First-principles data

According to SevenNet-l3i5+D3(BJ) (machine-learned potential), CsIF (space group I4/mmm) has a frequency of the lowest Γ-point optical mode (negative values denote imaginary frequencies) of 31.43 cm-1.
According to MACE-MPA-0 (machine-learned potential), Sc3Pt2Ga3 (space group P-62m) has a frequency of the lowest Γ-point optical mode (negative values denote imaginary frequencies) of 72.68 cm-1.
According to DFT-PBEsol, YAgCu (space group I4mm) has a frequency of the lowest Γ-point optical mode (negative values denote imaginary frequencies) of 118.8 cm-1.
According to DFT-PBEsol, TiTa2NbC4 (space group P4mm) has a frequency of the lowest Γ-point optical mode (negative values denote imaginary frequencies) of 125.6 cm-1.
At the SevenNet-l3i5 (machine-learned potential) level, ordered Mg0.5Zn0.5SiO3 (space group C2/c) shows a frequency of the lowest Γ-point optical mode (negative values denote imaginary frequencies) of 96.55 cm-1.
At the DFT-PBEsol level, TaTe2Br2 (space group C2/m) shows a frequency of the lowest Γ-point optical mode (negative values denote imaginary frequencies) of 67.91 cm-1.
According to MACE-MPA-0 (machine-learned potential), CaSc2Zn9 (space group C2/m) has a frequency of the lowest Γ-point optical mode (negative values denote imaginary frequencies) of 67.74 cm-1.
At the DFT-PBEsol level, V5Cr4Ni (space group P4/mmm) shows a frequency of the lowest Γ-point optical mode (negative values denote imaginary frequencies) of 38.27 cm-1.
According to DFT-PBEsol, Hf6GaP2 (space group P-62m) has a frequency of the lowest Γ-point optical mode (negative values denote imaginary frequencies) of 89.97 cm-1.
According to DFT-PBEsol, Sr3Al2SnGe (space group Imm2) has a frequency of the lowest Γ-point optical mode (negative values denote imaginary frequencies) of 55.91 cm-1.
According to DFT-PBEsol, InPO4 (space group I-4) has a frequency of the lowest Γ-point optical mode (negative values denote imaginary frequencies) of 99.02 cm-1, an ε_∞ (isotropic average) of 2.542, a n_avg (long-wavelength limit, mean over directions) of 1.594 and a birefringence (n_e − n_o) of 0.014. When InPO4 (orthorhombic, Cmcm) is measured, the refractive index is 1.623 (greatest principal value).
At the MACE-MPA-0 (machine-learned potential) level, TaAl6 (space group I4/mmm) shows a frequency of the lowest Γ-point optical mode (negative values denote imaginary frequencies) of 44.88 cm-1.
At the PET-OMat-S (machine-learned potential) level, Ti5Pt4Pd (space group P4/mmm) shows a frequency of the lowest Γ-point optical mode (negative values denote imaginary frequencies) of 41.87 cm-1.
At the PET-OMat-S (machine-learned potential) level, WCoNi2 (space group I4/mmm) shows a frequency of the lowest Γ-point optical mode (negative values denote imaginary frequencies) of 158.1 cm-1.
At the DFT-PBEsol level, YAg2GaAl (space group P4/nmm) shows a frequency of the lowest Γ-point optical mode (negative values denote imaginary frequencies) of 58.07 cm-1.
At the PET-OMat-S (machine-learned potential) level, CoCuSn6 (space group R-3) shows a frequency of the lowest Γ-point optical mode (negative values denote imaginary frequencies) of 36.83 cm-1.
According to DFT-PBEsol, FeRh3Al2 (space group P4/mmm) has a frequency of the lowest Γ-point optical mode (negative values denote imaginary frequencies) of 118.4 cm-1.
At the DFT-PBEsol level, FeCoNi (space group P4/mmm) shows a frequency of the lowest Γ-point optical mode (negative values denote imaginary frequencies) of 109.8 cm-1.
At the DFT-PBEsol level, MgMnBi2S4Cl2 (space group C2/m) (remark: not the ground state) shows a frequency of the lowest Γ-point optical mode (negative values denote imaginary frequencies) of 42.52 cm-1.
According to rVV10, CoAlCl6 (space group C2) has a frequency of the lowest Γ-point optical mode (negative values denote imaginary frequencies) of 119.4 cm-1.
According to SevenNet-l3i5 (machine-learned potential), Cu2ZnAl2 (space group Pmmn) has a frequency of the lowest Γ-point optical mode (negative values denote imaginary frequencies) of 71.43 cm-1.
At the PET-OMAD-S (machine-learned potential) level, KHgS (space group C2/m) shows a frequency of the lowest Γ-point optical mode (negative values denote imaginary frequencies) of 42.11 cm-1.
At the PET-OMAD-S (machine-learned potential) level, Al3AsSb2 (space group I-4m2) shows a frequency of the lowest Γ-point optical mode (negative values denote imaginary frequencies) of 60.91 cm-1.
At the PET-OMAD-S (machine-learned potential) level, ScAl2Si2 (space group P-3m1) shows a frequency of the lowest Γ-point optical mode (negative values denote imaginary frequencies) of 159.2 cm-1.
According to PET-MAD-S 1.6 (machine-learned potential), Cd4SnSe5 (space group I4/mmm) has a frequency of the lowest Γ-point optical mode (negative values denote imaginary frequencies) of 32.80 cm-1.
According to DFT-PBEsol, Pb2Sn2SSe3 (space group P4mm) has a frequency of the lowest Γ-point optical mode (negative values denote imaginary frequencies) of 27.01 cm-1.
At the MACE-MPA-0 (machine-learned potential) level, Co2CuSn4 (space group R-3m) shows a frequency of the lowest Γ-point optical mode (negative values denote imaginary frequencies) of 70.65 cm-1.
According to DFT-PBEsol, HfNb2WN4 (space group P-6m2) has a frequency of the lowest Γ-point optical mode (negative values denote imaginary frequencies) of 78.14 cm-1.
At the DFT-PBEsol level, Sc4Rh3Cu (space group P4/mmm) shows a frequency of the lowest Γ-point optical mode (negative values denote imaginary frequencies) of 70.68 cm-1.
At the rigid-ion Morse (force field) level, Sc4GeO8 (space group C2/m) shows a frequency of the lowest Γ-point optical mode (negative values denote imaginary frequencies) of -116.8 cm-1.
At the EAM (force field) level, Co2AgCu (space group R-3m) shows a frequency of the lowest Γ-point optical mode (negative values denote imaginary frequencies) of 67.28 cm-1.
At the DFT-PBEsol level, NbW2Mo (space group Immm) shows a frequency of the lowest Γ-point optical mode (negative values denote imaginary frequencies) of 158.9 cm-1.